Q: What does r2SCAN give for an O atom (bonded to 3 In and 1 Zn; to 3 In without the defect; 3.55 Å from the defect) at interstitial H (charge -1; as a hydroxyl; nearest metals In at 2.4 Å, Ga at 2.5 Å, In at 2.8 Å, In at 2.8 Å and In at 3.2 Å) in amorphous indium gallium zinc oxide with an atomic ratio of In:Ga:Zn = 2:1:1 (remark: such values missed their lab check; a learned potential made the glass; it may ionize in a larger cell; metals trap two of the electrons, and in HSE06 such forms are almost never as stable as charge +1; includes a lasting rearrangement of the glass)?
A: The quadrupole coupling C_Q of ¹⁷O is 3.76 MHz and the field-gradient asymmetry η is 0.80.

Task: estimate the PBE0-D3(BJ)//ωB97X-D3(BJ) result for the protonolysis reaction TaI5 + (CH3)3CNH2 → Ta((CH3)3CNH)I4 + HI in the gas phase (remark: the same calculation in ωB97M-V missed its lab check on transition metals' reaction enthalpies).
Answer: reaction enthalpy at 298 K 4.8 kJ/mol

Task: estimate the HISS + one-dimensional multiphonon theory with HSE06 coupling result for the vacancy-Mg pair (VSi–MgSi) in 4H-SiC (on the quasi-cubic site of Si and the quasi-cubic site of Si, net spin 1 μB at charge -1 and 2 μB at charge -2, in a metastable form at charge -2) (remark: the same atoms are lower as another defect; may be a broken-symmetry spin state; the spin is unsure; the pair isn't bound at some charges; other routes probably dominate; such values missed their lab check badly, and real capture can be far faster).
Answer: direct multiphonon capture cross-section at 300 K (electron capture at charge -1) 1.9e-23 cm²

Q: What does BEEF-vdW on rev-vdW-DF2 geometries give for an ordered monolayer of the phosphonic acid C2H7O3P (R-PO(OH)2 → RPO3H* + H*, R = ethyl, H* on a surface anion) on unfunctionalized Cu2O(111) (remark: not checked against measurements; a non-stoichiometric surface may be more stable; a small difference, which magnifies errors; at one density or more, not every molecule is bonded to the surface; at one density or more, protons moved, so the layer isn't quite the equation's product; at one density or more, includes a rearrangement of the surface)?
A: The reaction energy per added molecule (on going from 3.23 to 4.84 per nm², negative if favourable) is -0.8 eV.

Task: estimate the RPBE//rev-vdW-DF2 result for the reaction Co(CH2CHCH2)(CO)3* → Co(CH2CHCH2)(CO)2* + CO* on Si-terminated CoSi2(111) precovered with 16.1 Si per nm² (1.49 nm² cell) (remark: the barrier may be too high, as the path starts above the reactants' lowest state; only an estimate, as no saddle converged; it binds differently on the clean surface).
Answer: energy of the transition state less that on the clean surface, both relative to the gas 0.02 eV

Q: What does DD-r2SCAN give for a H interstitial (H_i) in hexagonal BN (net spin 0 μB at charge +1 and 1 μB at charge 0) (remark: one charge is never the lowest (negative U); such values missed their lab check)?
A: The relaxation energy (charge +1, from the geometry of charge 0) is 3.38 eV, the Huang Rhys factor (charge +1, from the geometry of charge 0) is 17, the effective phonon energy (charge +1, along the +1/0 configuration coordinate) is 205 meV, the relaxation energy (charge 0, from the geometry of charge +1) is 1.52 eV, the Huang Rhys factor (charge 0, from the geometry of charge +1) is 22 and the effective phonon energy (charge 0, along the +1/0 configuration coordinate) is 65 meV.

Q: What does r2SCAN+rVV10 give for magnesium- and tungsten-codoped wurtzite AlN, with 6.25% and 2.08% of cation sites occupied, respectively (stress-free, one quasi-random Al44Mg3WN48 cell, uniform polarization reversal through the layered hexagonal structure) (remark: not checked against measurements)?
A: The switching barrier is 178.6 meV per formula unit, the energy of the reversed state relative to the start, with the dopants left in place is -5.2 meV per formula unit and the spontaneous polarization (half the charge switched along c) is 131.8 μC/cm².

Task: estimate the r2SCAN+rVV10 result for the band of the antisymmetric N-H stretch of weakly hydrogen-bonded NH2 bonded to Si (one mode per cell) at the reacting site after the step N-H* + Hf(NMe2)4 → N-Hf(NMe2)3* + HNMe2 on amorphous Si3N4 at surface coverages of 4.3 nm⁻² for NH2 and 4.3 nm⁻² for NH (1.2 nm² cell) (remark: not checked against measurements; one small patch, and a learned potential made the glass; the product may have lower forms).
Answer: infrared intensity (per cell, field normal to the surface) 1.9 km/mol